Computed values

[r²SCAN] K₄GeO₃(NH₂)₂ in #14: average net Bader charge per K atom = 0.84 e, average net Bader charge per Ge atom = 2.28 e, average net Bader charge per O atom = -1.39 e, average net Bader charge per N atom = -1.34 e, average net Bader charge per H atom = 0.31 e